DFT results

| Crystal | System | Theory | Remark | Result |
|---|---|---|---|---|
| TiN (100), bare | reaction Zr(NMe2)4 → C8H23N4Zr* + H* (by C-H scission, on the surface's metal atoms; Zr(NMe2)4 = tetrakis(dimethylamido)zirconium) at a full inhibitor layer of acetic acid (bound by AcOH → C2H3O2* + ½ H2; 5.6 per nm²), 1.78 nm² surface unit cell, gas-phase pressure of 10 Pa | transition-state theory on optB88-vdW//r2SCAN+rVV10 | not checked against measurements; from a constrained structure, not a true saddle; its electronic state is in doubt; the final products' energy is unknown; with estimated vibrations | log10 of the site-normalised net rate (s⁻¹) at 150 °C, parallel reactions not considered -34.6; log10 of the site-normalised net rate (s⁻¹) at 250 °C, parallel reactions not considered -29.5; log10 of the site-normalised net rate (s⁻¹) at 350 °C, parallel reactions not considered -26.0 |
| bare Ru(0001) slab | reaction Hf(NEtMe)4 → C12H31HfN4* + H* (by C-H scission; Hf(NEtMe)4 = tetrakis(ethylmethylamido)hafnium) at a full inhibitor layer of butylphosphonic acid (bound by BuPO3H2 → PC4H10O3* + ½ H2; 5.7 per nm²), 1.57 nm² surface unit cell, gas-phase pressure of 10 Pa | transition-state theory on optB88-vdW//r2SCAN+rVV10 | not checked against measurements; a structure isn't fully relaxed; a surface atom is drawn up, over an unknown barrier; from a constrained structure, not a true saddle; its electronic state is in doubt; the final products' energy is unknown; the inhibitors move aside, over an unknown barrier; the reference layer relaxed to a lower form; with estimated vibrations | log10 of the site-normalised net rate (s⁻¹) at 150 °C, parallel reactions not considered -97.8; log10 of the site-normalised net rate (s⁻¹) at 250 °C, parallel reactions not considered -80.4; log10 of the site-normalised net rate (s⁻¹) at 350 °C, parallel reactions not considered -68.6 |
| amorphous HfO2 with 6.7 OH/nm² | reaction Hf(NMe2)4 → HfC8H24N4(H)* (in which the surface's O-H bond parts, with what it took from the surface in brackets; Hf(NMe2)4 = tetrakis(dimethylamido)hafnium) at a full inhibitor layer of methanethiol (bound by MeSH + OH* → CH3S* + H2O; 3.3 per nm²), less one molecule per cell,, 1.19 nm² surface unit cell, gas-phase pressure of 10 Pa | transition-state theory on HSE06-D3(BJ)//r2SCAN+rVV10 | not checked against measurements; one patch of a glass that a learned potential made; the product can fall back, so it assumes a further step that takes 1 s; with estimated vibrations | log10 of the site-normalised net rate (s⁻¹) at 150 °C, parallel reactions not considered 1.1; log10 of the site-normalised net rate (s⁻¹) at 250 °C, parallel reactions not considered -3.1; log10 of the site-normalised net rate (s⁻¹) at 350 °C, parallel reactions not considered -6.0 |
| bare Co(0001) | reaction Ru(tmm)(CO)3 → C7H5O3Ru* + H* (by C-H scission; Ru(tmm)(CO)3 = tricarbonyl(trimethylenemethane)ruthenium) at a full inhibitor layer of acetic acid (bound by AcOH → C2H3O2* + ½ H2; 6.8 per nm²), 1.47 nm² cell, gas at 10 Pa | transition-state theory on r2SCAN+rVV10 | not checked against measurements; an unconfirmed saddle; assumes that the H is carried off; the inhibitors move aside, over an unknown barrier; with estimated vibrations | log10 of the site-normalised net rate (s⁻¹) at 150 °C, parallel reactions not considered -29.5; log10 of the site-normalised net rate (s⁻¹) at 250 °C, parallel reactions not considered -24.1; log10 of the site-normalised net rate (s⁻¹) at 350 °C, parallel reactions not considered -20.5 |
| amorphous Si3N4 with 4.3 NH2 and 4.3 NH per nm² | reaction SiMe3(NHSiMe3) → hmds* + H* (by N-H scission, opening one of the surface's Si-N bonds; SiMe3(NHSiMe3) = hexamethyldisilazane), 1.16 nm² cell, gas at 10 Pa | transition-state theory on r2SCAN+rVV10 | this method missed its lab check on sticking probabilities; its edge-sharing tetrahedra may be unusually reactive; one patch of a glass that a learned potential made; the product can fall back, so it assumes a further step that takes 1 s; the saddle covers only part of the step; the slab has a lower form; with estimated vibrations | log10 of the site-normalised net rate (s⁻¹) at 150 °C, parallel reactions not considered -19.3; log10 of the site-normalised net rate (s⁻¹) at 250 °C, parallel reactions not considered -17.3; log10 of the site-normalised net rate (s⁻¹) at 350 °C, parallel reactions not considered -17.2; log10 of the site-normalised net rate (s⁻¹) at 450 °C, parallel reactions not considered -17.3 |
| amorphous SiO2 with 4.1 OH/nm² | reaction O-H* + Ru(PhEt)(Et-chd) → O-Ru(PhEt)(Et-chd·H)* (Ru(PhEt)(Et-chd) = (1-ethyl-1,4-cyclohexadiene)(ethylbenzene)ruthenium) at a full inhibitor layer of (dimethylamino)trimethylsilane (bound by SiMe3(NMe2) + H* → SiC3H9* + C2H7N; 2.8 per nm²), 1.45 nm² surface unit cell, gas-phase pressure of 10 Pa | transition-state theory on HSE06-D3(BJ)//r2SCAN+rVV10 | not checked against measurements; a higher saddle may lie on the way; a spectator ligand has slipped on or left its metal; an unconfirmed saddle; crowded by its periodic images; one patch of a glass that a learned potential made; the product can fall back, so it assumes a further step that takes 1 s; the slab has a lower form; with estimated vibrations | log10 of the site-normalised net rate (s⁻¹) at 150 °C, parallel reactions not considered -44.9; log10 of the site-normalised net rate (s⁻¹) at 250 °C, parallel reactions not considered -39.5; log10 of the site-normalised net rate (s⁻¹) at 350 °C, parallel reactions not considered -35.8 |
| bare W(110) slab | reaction MoCl5 → MoCl4* + Cl* at a full inhibitor layer of benzotriazole (bound by benzotriazole → C6H5N3*; 2.0 per nm²), 1.48 nm² surface unit cell, gas-phase pressure of 10 Pa | transition-state theory on rev-vdW-DF2//r2SCAN+rVV10 | not checked against measurements; an unconfirmed saddle; its electronic state is in doubt; the inhibitors move aside, over an unknown barrier; with estimated vibrations | log10 of the site-normalised net rate (s⁻¹) at 250 °C, parallel reactions not considered 4.1; log10 of the site-normalised net rate (s⁻¹) at 400 °C, parallel reactions not considered 4.1; log10 of the site-normalised net rate (s⁻¹) at 550 °C, parallel reactions not considered 4.0 |
| bare Cu(111) | reaction Hf(NEtMe)4 → Hf(NEtMe)3* + NEtMe* (Hf(NEtMe)4 = tetrakis(ethylmethylamido)hafnium), 1.48 nm² cell, gas at 10 Pa | transition-state theory on rev-vdW-DF2//r2SCAN+rVV10 | this method missed its lab check on sticking probabilities; the product can fall back, so it assumes a further step that takes 1 s | log10 of the site-normalised net rate (s⁻¹) at 150 °C, parallel reactions not considered 0.9; log10 of the site-normalised net rate (s⁻¹) at 250 °C, parallel reactions not considered -2.5; log10 of the site-normalised net rate (s⁻¹) at 350 °C, parallel reactions not considered -4.7; log10 of the site-normalised net rate (s⁻¹) at 450 °C, parallel reactions not considered -6.3 |
| amorphous Al2O3 with 7.2 OH/nm² | reaction O-[C3H9Si]* + Hf(NMe2)4 → O-Hf(NMe2)3* + [C3H9Si]NMe2 (Hf(NMe2)4 = tetrakis(dimethylamido)hafnium) at a full inhibitor layer of (dimethylamino)trimethylsilane (bound by SiMe3(NMe2) + H* → SiC3H9* + C2H7N; 2.7 per nm²), 1.11 nm² surface unit cell, gas-phase pressure of 10 Pa | transition-state theory on HSE06-D3(BJ)//r2SCAN+rVV10 | not checked against measurements; from a constrained structure, not a true saddle; one patch of a glass that a learned potential made; the slab has a lower form; the true top may be higher; with estimated vibrations | log10 of the site-normalised net rate (s⁻¹) at 150 °C, parallel reactions not considered -25.7; log10 of the site-normalised net rate (s⁻¹) at 250 °C, parallel reactions not considered -21.9; log10 of the site-normalised net rate (s⁻¹) at 350 °C, parallel reactions not considered -19.2 |
| bare Mo(110) slab | reaction C6H6 → C6H5* + H* (by C-H scission), 1.12 nm² surface unit cell, gas-phase pressure of 10 Pa | transition-state theory on optB88-vdW//r2SCAN+rVV10 | r2SCAN+rVV10 missed its lab check on sticking probabilities; assumes that the H is carried off | log10 of the site-normalised net rate (s⁻¹) at 150 °C, parallel reactions not considered 4.1; log10 of the site-normalised net rate (s⁻¹) at 250 °C, parallel reactions not considered 4.4; log10 of the site-normalised net rate (s⁻¹) at 350 °C, parallel reactions not considered 4.4; log10 of the site-normalised net rate (s⁻¹) at 450 °C, parallel reactions not considered 4.3 |
| amorphous TiO2 with 4.1 OH/nm² | reaction O-H* + HfCp2Cl2 → O-Hf(C5H5)2Cl* + HCl (HfCp2Cl2 = dichlorobis(cyclopentadienyl)hafnium), 1.46 nm² surface unit cell, gas-phase pressure of 10 Pa | transition-state theory on rev-vdW-DF2//r2SCAN+rVV10 | this method missed its lab check on sticking probabilities; a lower path may exist; one patch of a glass that a learned potential made; the saddle covers only part of the step | log10 of the site-normalised net rate (s⁻¹) at 150 °C, parallel reactions not considered 3.0; log10 of the site-normalised net rate (s⁻¹) at 250 °C, parallel reactions not considered 2.0; log10 of the site-normalised net rate (s⁻¹) at 350 °C, parallel reactions not considered 1.3; log10 of the site-normalised net rate (s⁻¹) at 450 °C, parallel reactions not considered 0.8 |
| amorphous Si2N2O with 1.7 NH2, 3.4 OH and 3.4 NH per nm² | reaction PH3 → PH2* + H* (with the H going to the surface's N or O, opening one of the surface's Si-N bonds), 1.18 nm² cell, gas at 10 Pa | transition-state theory on rev-vdW-DF2//r2SCAN+rVV10 | this method missed its lab check on sticking probabilities; its edge-sharing tetrahedra may be unusually reactive; one patch of a glass that a learned potential made; the product can fall back, so it assumes a further step that takes 1 s; the slab has a lower form | log10 of the site-normalised net rate (s⁻¹) at 150 °C, parallel reactions not considered -17.9; log10 of the site-normalised net rate (s⁻¹) at 250 °C, parallel reactions not considered -14.9; log10 of the site-normalised net rate (s⁻¹) at 350 °C, parallel reactions not considered -14.3; log10 of the site-normalised net rate (s⁻¹) at 450 °C, parallel reactions not considered -13.9 |